DFT results

According to PBE, cesium strontium bromide (CsSrBr$_3$) (Pnma, No. 62) ((001) in-plane biaxial strain of +3%) has an energy relative to the unstrained structure of 4.825 meV per atom and an avg. in-plane stress (+ = tension) of 0.628 GPa.

According to PBEsol, iron gallium carbide (Fe$_6$Ga$_2$C) (P4/mmm, No. 123) ((100) in-plane biaxial strain of -3.6%) (remark: doubtful) has an energy relative to the unstrained structure of 40.42 meV per atom.

According to r2SCAN, SnSi$_5$Ge$_6$ (P3m1, No. 156) ((0001) in-plane biaxial strain of +3%) has an energy relative to the unstrained structure of 21.97 meV per atom and an avg. in-plane stress (+ = tension) of 4.988 GPa.

According to PBE, indium scandium aluminum oxide (In$_2$ScAlO$_6$) (Cm, No. 8) (ε_[100] = -2%, uniaxial) has an energy relative to the unstrained structure of 1.289 meV per atom and a σ (uniaxial, tension positive) of -1.660 GPa.

According to PBEsol+D3, cubic perovskite CsHgCl$_3$ (+1.5% [110] uniaxial strain, lateral dimensions fixed) has an energy relative to the unstrained structure of 1.222 meV per atom and a σ (uniaxial, tension positive) of 0.871 GPa.

At the PBEsol level, tetragonal perovskite PbTiO$_3$ (+2.4% [100] uniaxial strain, lateral dimensions fixed) shows an energy relative to the unstrained structure of 5.020 meV per atom and a σ (uniaxial, tension positive) of 5.213 GPa.

According to SevenNet-0 (machine-learned potential), potassium lithium niobium selenide (KLiNb$_2$Se$_4$) (P$\bar{3}$m1, No. 164) (ε_[11$\bar{2}$0] = +2%, uniaxial) has an energy relative to the unstrained structure of 2.006 meV per atom and a σ (uniaxial, tension positive) of 1.551 GPa.

At the PBE level, TiGeO$_4$ (Cmmm, No. 65) ((001) in-plane biaxial strain of +0.8%) shows an energy relative to the unstrained structure of 1.167 meV per atom and an avg. in-plane stress (+ = tension) of 2.605 GPa.

At the MACE-MPA-0 (machine-learned potential) level, Mg2Mn3AlSe8 (R-3m) (+1% biaxial strain in the (11-20) plane) shows an energy relative to the unstrained structure of 1.341 meV per atom and an avg. in-plane stress (+ = tension) of 0.927 GPa.

At the GFN1-xTB (tight binding) level, ordered Ge$_{0.5}$Si$_{2.5}$N$_4$ (Pm, No. 6) (ε_[100] = -0.8%, uniaxial) shows an energy relative to the unstrained structure of 0.461 meV per atom and a σ (uniaxial, tension positive) of -1.586 GPa.

According to MACE-MPA-0 (machine-learned potential), strontium ruthenium niobium oxide (Sr$_2$RuNbO$_6$) (C2/m, No. 12) ((001) in-plane biaxial strain of +1.6%) has an energy relative to the unstrained structure of 4.295 meV per atom and an avg. in-plane stress (+ = tension) of 3.281 GPa.

At the PET-MAD-S 1.6 (machine-learned potential) level, HfZrN$_2$F$_2$ (P$\bar{4}$m2, No. 115) (+3% [110] uniaxial strain, lateral dimensions fixed) shows an energy relative to the unstrained structure of 13.95 meV per atom and a σ (uniaxial, tension positive) of 12.81 GPa.

At the PET-MAD-S 1.6 (machine-learned potential) level, Si$_2$CGe (Pmn2$_1$, No. 31) ((001) in-plane biaxial strain of -0.75%) shows an energy relative to the unstrained structure of 1.629 meV per atom and an avg. in-plane stress (+ = tension) of -2.374 GPa.

At the PBEsol level, thallium bismuth selenide (TlBiSe$_2$) (R$\bar{3}$m, No. 166) ((0001) in-plane biaxial strain of +2%) shows an energy relative to the unstrained structure of 4.427 meV per atom and an avg. in-plane stress (+ = tension) of 1.265 GPa.

According to PET-MAD-S 1.6+D3(BJ) (machine-learned potential), calcium fluoride (CaF$_2$) (Fm$\bar{3}$m, No. 225) ((001) in-plane biaxial strain of -1%) has an energy relative to the unstrained structure of 1.453 meV per atom and an avg. in-plane stress (+ = tension) of -1.775 GPa.

At the PBE+D3(BJ) level, TiMoS$_2$Se$_2$ (P3m1, No. 156) (ε_[11$\bar{2}$0] = +0.5%, uniaxial) shows an energy relative to the unstrained structure of 0.188 meV per atom and a σ (uniaxial, tension positive) of 0.743 GPa.

According to PBE, an isolated sheet of ordered WSe$_{0.5}$Te$_{1.5}$ (uniaxial strain ε$_{yy}$ = +1.5%, y in-plane and ⊥ shortest lattice vector) has an energy relative to the unstrained structure of 2.074 meV per atom and a uniaxial stress (tension positive) of 1.329 N/m.

According to PBE, barium zirconium titanium oxide (Ba$_2$ZrTiO$_6$) (P4mm, No. 99) (+3% biaxial strain in (110), no Poisson relaxation) (remark: doubtful) has an energy relative to the unstrained structure of 21.08 meV per atom.

According to PBEsol, SnSiGeO$_6$ (P1, No. 1) ((010) in-plane biaxial strain of +1.6%) has an energy relative to the unstrained structure of 0.915 meV per atom and an avg. in-plane stress (+ = tension) of 0.841 GPa.

According to GFN1-xTB (tight binding), CaF2-type CoSi$_2$ ((001) in-plane biaxial strain of +1%) has an energy relative to the unstrained structure of 1.424 meV per atom and an avg. in-plane stress (+ = tension) of 1.616 GPa.

According to PET-MAD-S 1.6 (machine-learned potential), ordered Si$_{0.5}$Ge$_{0.5}$ (Pmm2, No. 25) (+3% biaxial strain in (001), no Poisson relaxation) has an energy relative to the unstrained structure of 20.03 meV per atom and an avg. in-plane stress (+ = tension) of 4.692 GPa.

According to LDA, ordered CdS$_{0.5}$Te$_{0.5}$ (P3m1, No. 156) ((0001) in-plane biaxial strain of +2%) has an energy relative to the unstrained structure of 5.926 meV per atom and an avg. in-plane stress (+ = tension) of 1.613 GPa.

At the Stillinger-Weber (force field) level, CdZnSSe (P3m1, No. 156) ((11$\bar{2}$0) in-plane biaxial strain of +3%) shows an energy relative to the unstrained structure of 16.27 meV per atom and an avg. in-plane stress (+ = tension) of 3.527 GPa.

According to PBEsol, NaAgH$_2$O$_2$ (P2$_1$2$_1$2, No. 18) (+3% [100] uniaxial strain, lateral dimensions fixed) has an energy relative to the unstrained structure of 1.081 meV per atom and a σ (uniaxial, tension positive) of 1.489 GPa.

According to PBEsol, gallium aluminum arsenide (GaAl$_2$As$_3$) (P3m1, No. 156) ((11$\bar{2}$0) in-plane biaxial strain of -2%) has an energy relative to the unstrained structure of 8.676 meV per atom and an avg. in-plane stress (+ = tension) of -3.046 GPa.

At the SevenNet-l3i5 (machine-learned potential) level, cubic perovskite CsPbBr$_3$ (ε_[111] = -1.6%, uniaxial) shows an energy relative to the unstrained structure of 0.381 meV per atom and a σ (uniaxial, tension positive) of -0.173 GPa.

According to rigid-ion Morse (force field), aluminum titanium oxide (Al$_2$TiO$_5$) (Cmc2$_1$, No. 36) (ε_[010] = +2%, uniaxial) has an energy relative to the unstrained structure of 3.292 meV per atom and a σ (uniaxial, tension positive) of 5.153 GPa.

At the Buckingham (force field) level, rutile TiO$_2$ (+2% [001] uniaxial strain, lateral dimensions fixed) shows an energy relative to the unstrained structure of 5.419 meV per atom and a σ (uniaxial, tension positive) of 8.424 GPa.

At the PET-OMat-S+D3(BJ) (machine-learned potential) level, WMoS$_2$Se$_2$ (P3m1, No. 156) ((0001) in-plane biaxial strain of -1.2%) shows an energy relative to the unstrained structure of 4.113 meV per atom and an avg. in-plane stress (+ = tension) of -3.010 GPa.

At the rigid-ion Morse (force field) level, tetragonal perovskite SrZrO$_3$ ((001) in-plane biaxial strain of -1.2%) shows an energy relative to the unstrained structure of 4.423 meV per atom and an avg. in-plane stress (+ = tension) of -4.282 GPa.

At the optB88-vdW level, Cd2SeTe (P-4m2) (+3% biaxial strain in the (001) plane) shows an energy relative to the unstrained structure of 5.989 meV per atom and an avg. in-plane stress (+ = tension) of 0.948 GPa.

According to MEAM (force field), C (Fd$\bar{3}$m, No. 227) ((001) in-plane biaxial strain of -2%) has an energy relative to the unstrained structure of 8.838 meV per atom and an avg. in-plane stress (+ = tension) of -12.72 GPa.